A-La<sub>2</sub>O<sub>3</sub>, La vacancy, net spin 1 μB at charge 0 and 0 μB at charge -1, in a metastable form at charge -1 by HISS (remark: the same atoms are lower as another defect; such values missed their lab check) → E<sub>em</sub> for electron capture at q = 0 (vertical, if radiative) 2.66 eV, vertical excitation energy from the defect level to the CBM, initial charge state -1 5.81 eV
baddeleyite-type HfO<sub>2</sub>, Ag-for-Hf substitution, net spin 1 μB at charge 0 and 0 μB at charge -1 by DD-r2SCAN (remark: one charge is never the lowest (negative U); the host also self-traps holes; such values missed their lab check) → vertical emission energy for radiative capture of a hole by the defect in charge state -1 0.28 eV, vertical optical ionization energy, hole to the valence band, initial charge state 0 3.09 eV
alpha-Al<sub>2</sub>O<sub>3</sub>, Os-for-Al substitution, net spin 1 μB at charge -4 and 2 μB at charge -5, in a metastable form at charge -4 by DD-r2SCAN (remark: one charge is never the lowest (negative U); the same atoms are lower as another defect; an unsure charge correction; such values missed their lab check) → E<sub>em</sub> for electron capture at q = -4 (vertical, if radiative) 0.42 eV, vertical excitation energy from the defect level to the CBM, initial charge state -5 4.34 eV, vertical emission energy for radiative capture of a hole by the defect in charge state -5 5.81 eV, vertical optical ionization energy, hole to the valence band, initial charge state -4 9.73 eV
AlN, Ge-for-N substitution, net spin 1 μB at charge 0 and 0 μB at charge -1 by HISS (remark: such values missed their lab check) → E<sub>em</sub> for electron capture at q = 0 (vertical, if radiative) 2.44 eV, vertical excitation energy from the defect level to the CBM, initial charge state -1 3.95 eV, vertical emission energy for radiative capture of a hole by the defect in charge state -1 2.67 eV, vertical optical ionization energy, hole to the valence band, initial charge state 0 4.18 eV
4H-SiC (P63mc), Cu on Si's site, on the hexagonal site of Si, net spin 2 μB at charge +1 and 3 μB at charge 0 by r²SCAN (remark: the spin is unsure; one charge would lose its carrier to a band; such energies were too low in their lab check) → E<sub>em</sub> for electron capture at q = +1 (vertical, if radiative) 2.48 eV, vertical optical ionization energy, hole to the valence band, initial charge state +1 0.13 eV
β-Si<sub>3</sub>N<sub>4</sub>, Mg-for-Si substitution next to a N vacancy, on the N site with 3 Si neighbours at a mean 1.73 Å, net spin 1 μB at charge 0 and 0 μB at charge -1 by DD-r2SCAN (remark: one charge is never the lowest (negative U); such values missed their lab check) → E<sub>em</sub> for electron capture at q = 0 (vertical, if radiative) 3.59 eV, vertical optical ionization energy, hole to the valence band, initial charge state 0 3.36 eV
Si, Nb interstitial, net spin 1 μB at charge 0 and 0 μB at charge -1 by HISS (remark: such values missed their lab check) → E<sub>em</sub> for electron capture at q = 0 (vertical, if radiative) 0.09 eV, vertical excitation energy from the defect level to the CBM, initial charge state -1 0.26 eV, vertical emission energy for radiative capture of a hole by the defect in charge state -1 1.16 eV, vertical optical ionization energy, hole to the valence band, initial charge state 0 1.33 eV
ordered Hf<sub>0.5</sub>Zr<sub>0.5</sub>O<sub>2</sub> (Pc), Pt-for-Hf substitution, net spin 1 μB at charge -5 and 0 μB at charge -6 by HISS (remark: it has rearranged away from the named sites; one charge is never the lowest (negative U); an unsure charge correction; such values missed their lab check) → E<sub>em</sub> for electron capture at q = -5 (vertical, if radiative) 0.38 eV, vertical excitation energy from the defect level to the CBM, initial charge state -6 2.61 eV